According to r²SCAN, the (V_Si + F_C) complex in 4H-silicon carbide (4H polytype, charge -2, C1 but nearly Cs symmetry) has a F-Si bond distance at the defect site of 1.629 Å and a net spin magnetic moment of 1 μ_B.